Task: estimate the DFT-PBEsol result for Sc- and Ta-codoped o-HfO<sub>2</sub> (Pca2₁), Sc at 6.25% and Ta at 6.25% of the cation sublattice (zero stress, single Hf<sub>28</sub>Sc<sub>2</sub>Ta<sub>2</sub>O<sub>64</sub> SQS, single domain, axis 1 ∥ long axis, axis 3 ∥ P (fluorite reference)) (remark: not checked against measurements).
Answer: elastic constant C44 90 GPa, elastic constant C55 90 GPa and elastic constant C66 131 GPa

Task: estimate the DFT (LDA) result for Al,F-codoped polar orthorhombic HfO<sub>2</sub> (Pca2₁) with Al on 6.25% of cation sites and F on 3.12% of anion sites (zero stress, single Hf<sub>30</sub>Al<sub>2</sub>O<sub>62</sub>F<sub>2</sub> SQS, single domain, axis 1 ∥ long axis, axis 3 ∥ P (fluorite reference)) (remark: not checked against measurements).
Answer: elastic constant C44 75 GPa, elastic constant C55 78 GPa and elastic constant C66 127 GPa